Calculated properties

We ran r2SCAN+U+rVV10 on Br₃ClCuRb₂ (space group #71) and found that its plasma frequency ωp is 1.59 eV, its Fermi velocity vF (rms) is 4.45 ×10⁵ m/s, its ρ0 × λ is 91.8 ×10⁻¹⁶ Ω m², its lowest Drude plasma frequency is 0.36 eV, its ωp,max is 1.99 eV and its best-axis ρλ is 60.4 ×10⁻¹⁶ Ω m².

When BaAgAlSn2 (space group I-4m2) is calculated with r2SCAN, the distance between the nearest silver and tin atoms is 2.82 Å, the distance between the nearest aluminum and tin atoms is 2.82 Å and the distance between the nearest barium and tin atoms is 3.72 Å.

We ran r2SCAN on Ga₂Pt₄ScZn (space group #123) and found that its Zn NQCC (absolute value) is 4.65 MHz and its highest ν_NQR(Zn) is 1.40 MHz.

When Ca3MgCu3 (space group Cmcm) is calculated with r2SCAN, the shear modulus is 17.2 GPa, the Young's modulus E is 45.2 GPa, the negative ratio of transverse to axial strain is 0.32, the calculated density is 3.43 g cm⁻³, the bulk modulus is 41.2 GPa and the universal elastic anisotropy index is 0.58.